Simulation summary

When P21/c ZrO₂ with 6.25% of the cations replaced by Ga, charge-balanced by O vacancies at 1.56% site concentration (coherent with the (001) plane of the polar phase at +1% biaxial strain, in its own most stable orientation, one SQS supercell (Zr₃₀Ga₂O₆₃)) is calculated with r2SCAN+rVV10 (remark: not checked against measurements), the computed electronic band gap (counting any defect levels) is 4.1 eV.
We ran transition-state theory on HSE06-D3(BJ)//r2SCAN+rVV10 on the reaction [C4H7O2]* + HfCp(NMe2)3 → NMe2* + [C4H7O2]Hf(C5H5)(NMe2)2 (HfCp(NMe2)3 = (cyclopentadienyl)tris(dimethylamido)hafnium) at a full inhibitor layer of butanoic acid (bound by nPrCOOH + NH2* → C4H7O2* + NH3; 4.3 per nm²) on non-crystalline Si₃N₄ with 4.3 surface NH₂ and 4.3 surface NH per square nanometer (1.16 nm² periodic slab, gas held at 10 Pa) (remark: not checked against measurements; from a constrained structure, not a true saddle; its edge-sharing tetrahedra may be unusually reactive; one patch of a glass that a learned potential made; the slab has a lower form; with estimated vibrations) and found that its log10 k_fwd (k_fwd in s⁻¹, adsorbed reactant) at 250 °C is -56.6.
We ran optB88-vdW//rev-vdW-DF2 on the CH₂CH₂CH₂CH₂CH₂CH₂ ring adsorbed on W(110) (remark: the same calculation in rev-vdW-DF2 missed its lab check) and found that its adsorption energy ΔE_ads (exothermic negative) is -0.72 eV and its formation energy relative to CH₄(g) and H₂(g) is 3.11 eV.
We ran DD-RSH-CAM + a hydrogenic model with r2SCAN's band mass on interstitial Li in InAl₇N₈ [#8] (ordered alloy) (remark: a lower state may be missing; this method missed its lab check) and found that its (0/+1) charge transition level above the VBM is 5.17 eV and its donor ionization energy (0/+1) is 0.05 eV.
When the reaction AlHFCl(g) + e⁻ → AlFCl⁺(g) + H⁻(g) + e⁻ is calculated with PBE0-D3(BJ)//ωB97X-D3(BJ) (remark: not checked against measurements), the thermodynamic threshold energy at 0 K is 11.13 eV.
We ran HSE06 ΔSCF on r2SCAN+rVV10 geometries on a surface O atom (bonded to 3 Al; accepting an H bond from O; 3.0 Å below the adsorbate-free surface's top heavy atom) beside intact adsorbed SiF4 on non-crystalline Al₂O₃ carrying 7.2 OH per nm² of surface (coverage 0.90 × 10¹⁴ cm⁻²) (remark: its lab check passed, but had no case like this; one small patch, and a learned potential made the glass; the surface is metastable, as it has a lower form; a bond of the surface opens) and found that its E_B(O 1s) (adsorbate-free surface E_vac = 0, calibrated to one experimental line) is 536.02 eV and its binding energy offset of the oxygen 1s photoemission peak from the substrate's own peak is 0.03 eV.
When aqueous Si-O scission with F⁻ as the etching species (SiF₃-OSi(OH)F₂ cluster for SiO₂) (3 additional explicit water molecules, 1 M etchant, associative mechanism) is calculated with r2SCAN-D4/SMD//B3LYP-D4 (remark: this method missed its lab check; in ωB97M-V/SMD it lies below a neighboring minimum, so is no barrier from that side), the free energy of the H-transfer transition state TS3 relative to the isolated reactants at 25 °C is -29.9 kJ/mol.
We ran HSE06 on r2SCAN geometries on an O atom (bonded to 1 In, 1 Ga and 1 Zn; 2.83 Å from the defect) (the higher in coupling of 2 such) at an O vacancy holding two H (charge 0; as two H on metals; the missing O was bonded to 3 In and 1 Ga; nearest metals Ga at 1.9 Å, In at 2.3 Å, In at 2.4 Å, In at 2.8 Å and In at 3.6 Å) in low-density non-crystalline InGaZnO₄ (mass density 5.53 g/cm³) (remark: such values missed their lab check; a learned potential made the glass; includes a lasting rearrangement of the glass; the sign means little, as η is near 1) and found that its ¹⁷O NMR quadrupolar coupling parameter C_Q is 4.22 MHz.